DFT results

[optPBE-vdW] thallium chloride (space group Cmcm): highest zone-centre vibration of the computed cell = 111.8 cm⁻¹
[PBEsol] RbCsH2Se2 (space group P1): highest zone-centre vibration of the computed cell = 2284 cm⁻¹, energy of mixing from CsHSe and RbHSe in the P-1 structure = 5.550 meV/atom
[PET-OMat-S (machine-learned potential)] AuCrS2 (space group R-3m), +2% biaxial strain in the (10-10) plane: highest zone-centre vibration of the computed cell = 384.0 cm⁻¹, energy relative to the unstrained cell = 9.505 meV/atom, mean in-plane stress, positive in tension = 3.875 GPa
[HSE06+D3] Si2TeS3 (space group Cm): highest zone-centre vibration of the computed cell = 601.6 cm⁻¹
[r²SCAN+D3(BJ)] InGa3Te10 (space group Cm): highest zone-centre vibration of the computed cell = 249.0 cm⁻¹, energy of mixing from In2Te5 and Ga2Te5 in the Cc structure = 5.385 meV/atom
[HSE06] TaFeSrBaO6 (space group F-43m) (remark: not the ground state): highest zone-centre vibration of the computed cell = 841.6 cm⁻¹, largest spin moment on one atom = 4.204 μB, energy of mixing from Ba2FeTaO6 and Sr2FeTaO6 in the Fm-3m structure = 5.443 meV/atom
[LDA] SnHgAg2S4 (space group I-42m): highest zone-centre vibration of the computed cell = 328.6 cm⁻¹
[r2SCAN] Lu6TaO12 (space group R-3): highest zone-centre vibration of the computed cell = 777.6 cm⁻¹
[PET-OMat-S (machine-learned potential)] Co2Nb (space group Immm): highest zone-centre vibration of the computed cell = 282.2 cm⁻¹
[r2SCAN] In2HgCu2Se4S (space group Cm): highest zone-centre vibration of the computed cell = 287.8 cm⁻¹, energy of mixing from Cu2HgIn2S5 and Cu2HgIn2Se5 in the Cm structure = -0.143 meV/atom
[HSE06] SnGeS4 (space group P2_1): highest zone-centre vibration of the computed cell = 434.7 cm⁻¹, energy of mixing from SnS2 and GeS2 in the P21 structure = -14.16 meV/atom
[HSE06] Ga3BN4 (space group P-43m): highest zone-centre vibration of the computed cell = 762.9 cm⁻¹, energy of mixing from GaN and BN in the F-43m structure = 216.8 meV/atom